Computed values

C substituting for P in InP (I-4m2) (under -1.5% of biaxial strain in the (001) plane, 1 in 16) was studied in SevenNet-0 (machine-learned potential), where its energy of substitution equals 3.33 eV.
A Si_{Ga} center in GaAlBAs3 (P3m1, trigonal) (substitution level 1/9) was studied in r2SCAN+D4, where its energy of substitution equals 1.31 eV.
An Al_{Sn} center in ThCoSn (P-62m, hexagonal) (substitution level 1/9) was studied in MACE-MPA-0 (machine-learned potential), where its energy of substitution equals 0.07 eV.
Within MACE-MPA-0+D3(BJ) (machine-learned potential), Pd substituting for Ir in IrSi (P213) (1 in 16) is found to have an energy of substitution of 0.33 eV.
Within DFT-LDA, a N_{O} center (next to 2 Ta) in TaNbO5 (Pm, monoclinic) (substitution level 1/20) (remark: doubtful: it includes the strain energy of another functional's geometry) is found to have an energy of substitution of 5.50 eV.
A C_{N} center (site 4 of 4) in tin(IV) nitride (Sn3N4) (P31c, trigonal) (substitution level 1/16) was studied in r²SCAN, where its energy of substitution equals 2.67 eV.
Within GGA-PBEsol, a Hf_{Ti} center (next to 3 C and 3 N) in Ti3CN2 (P-3m1, trigonal) (substitution level 1/12) is found to have an energy of substitution of 0.22 eV.
Within GGA-PBE, a C_{N} center (next to 4 Hf and 2 Ti) in Hf3TiN4 (Pm-3m, cubic) (substitution level 1/16) is found to have an energy of substitution of 1.12 eV.
Within DFT-LDA, a F_{O} center (site 2 of 3) in magnesium metasilicate (MgSiO3) (C2/m, monoclinic) (substitution level 1/18) is found to have an energy of substitution of 2.91 eV.
Within DFT-LDA, Cd substituting for In in Sc3In2N5 (R-3m) (1 in 6) is found to have an energy of substitution of 1.63 eV.
A Bi_{Se} center in 2H-tungsten(IV) selenide (P6_3/mmc, hexagonal) (substitution level 1/16) was studied in r²SCAN (remark: doubtful: it includes the strain energy of another functional's geometry), where its energy of substitution equals 2.62 eV.
Within GGA-PBE, a Bi_{Si} center (site 5 of 5) in HfSi5N8 (Pm, monoclinic) (substitution level 1/15) is found to have an energy of substitution of 7.13 eV.
Within DFT-LDA, a Ge_{Bi} center in In2GaP2Bi (P3m1, trigonal) (substitution level 1/4) (remark: doubtful: it includes the strain energy of another functional's geometry) is found to have an energy of substitution of -0.34 eV.
Within DFT-LDA, Sb substituting for Pb (site 2 of 2) in Pb2ZrTiO6 (P4mm) (1 in 6) (remark: doubtful: it includes the strain energy of another functional's geometry) is found to have an energy of substitution of 1.49 eV.
Within r²SCAN, Al substituting for Ga in InGaSe3 (R32) (1 in 6) is found to have an energy of substitution of -1.07 eV.
Within r2SCAN+SOC, a Cl_{Se} center (site 2 of 3) in Ga4TeSe3 (P3m1, trigonal) (substitution level 1/12) (remark: doubtful: it includes the strain energy of another functional's geometry) is found to have an energy of substitution of 0.99 eV.
A Si_{In} center in InGaAl2O6 (R3, rhombohedral) (substitution level 1/4) was studied in PBE+D3 (remark: doubtful: it includes the strain energy of another functional's geometry), where its energy of substitution equals -0.31 eV.
Cd substituting for Y (site 1 of 2) in Y3InN4 (R-3m) (1 in 12) was studied in DFT-LDA (remark: doubtful: it includes the strain energy of another functional's geometry), where its energy of substitution equals 5.71 eV.
Sn substituting for Ge (site 2 of 3) in W4Ge3Si5 (Amm2) (1 in 6) was studied in r²SCAN, where its energy of substitution equals 1.18 eV.
An As_{S} center (site 3 of 3) in SnSSe (P3m1, trigonal) (substitution level 1/12) was studied in PBE+D3(BJ), where its energy of substitution equals 1.85 eV.
Within GGA-PBEsol, O substituting for N (next to 1 Al and 3 Ga) in GaAlN2 (Pmn21) (1 in 16) is found to have an energy of substitution of -0.41 eV.
An As_{S} center in Pt2SSe2Te (P3m1, trigonal) (substitution level 1/4) was studied in r2SCAN+rVV10 (remark: doubtful: it includes the strain energy of another functional's geometry), where its energy of substitution equals 0.01 eV.
Within GGA-PBE, a Ti_{Al} center in α-aluminium oxide (R-3c, rhombohedral) (substitution level 1/16) is found to have an energy of substitution of 1.48 eV.
Within PBE+D3(BJ), a Pb_{In} center in beta-indium(II) selenide (substitution level 1/16) is found to have an energy of substitution of 1.14 eV.